DFT results

orthorhombic benzene (C6H6), +1.5% biaxial strain parallel to (010) by r2SCAN+rVV10 -> harmonic mean of the directional hole effective masses 2.312 m_0